Q: What does DFT (r2SCAN) give for an O atom (bonded to 1 In, 1 Ga and 1 Zn; 3.54 Å from the defect) at an O vacancy holding one H (charge -1; as H on metal; the missing O was bonded to 2 Ga and 2 Zn; nearest metals Ga at 1.8 Å, Zn at 2.5 Å, Ga at 2.9 Å, In at 3.3 Å and Zn at 3.5 Å) in amorphous InGaZnO₄ with a low mass density of 5.24 g cm⁻³ (remark: such values missed their lab check; a learned potential made the glass; it may ionize in a larger cell; metals trap two of the electrons, and in HSE06 such forms are almost never as stable as charge +1; includes a lasting rearrangement of the glass)?
A: The quadrupole coupling C_Q of ¹⁷O is 4.36 MHz and the field-gradient asymmetry η is 0.23.